## rhombohedral TaTi4C5 (space group R-3m, rhombohedral), [0001] axis strained uniaxially by +3%
PET-MAD-S 1.6 (machine-learned potential) results
energy difference ΔE with respect to the unstrained lattice: 11.09 meV atom⁻¹
uniaxial stress (tension positive): 11.73 GPa

## Mg2SiGeO6 (space group Cm), +3.38% shear strain between [010] and [100]
DFT-PBEsol results
energy difference ΔE with respect to the unstrained lattice: 0.751 meV atom⁻¹
tangential stress: 0.755 GPa

## rhombohedral Hf2Ti2VN5 (space group R-3m, rhombohedral), [11-20] axis strained uniaxially by -4.5%
PET-OMAD-S (machine-learned potential) results
energy difference ΔE with respect to the unstrained lattice: 22.26 meV atom⁻¹
uniaxial stress (tension positive): -16.17 GPa

## HfSnSe2Te2, isolated sheet, biaxial strain ε∥ = +0.5%
MACE-MPA-0 (machine-learned potential) results
energy difference ΔE with respect to the unstrained lattice: 0.434 meV atom⁻¹
average in-plane stress (tensile positive): 0.298 N/m

## trigonal Al2Cu (space group P-3m1, trigonal), +2% (0001) biaxial strain, out-of-plane dimension fixed
WC results
remark: doubtful
energy difference ΔE with respect to the unstrained lattice: 7.712 meV atom⁻¹

## tetragonal ordered Ge0.75Si0.25 (space group P-4m2, tetragonal), +3% shear, axes [100] and [001]
GFN1-xTB (tight binding) results
energy difference ΔE with respect to the unstrained lattice: 2.933 meV atom⁻¹
tangential stress: 1.321 GPa

## ordered W0.5Mo0.5S2, isolated sheet, biaxial strain ε∥ = -0.75%
Stillinger-Weber (force field) results
energy difference ΔE with respect to the unstrained lattice: 1.450 meV atom⁻¹
average in-plane stress (tensile positive): -1.126 N/m

## In2GaSe2S, isolated sheet, uniaxial ε = -0.75% along the shortest lattice translation
CHGNet 0.3.0 (machine-learned potential) results
energy difference ΔE with respect to the unstrained lattice: 0.085 meV atom⁻¹
in-plane uniaxial stress (+ tensile, − compressive): -0.133 N/m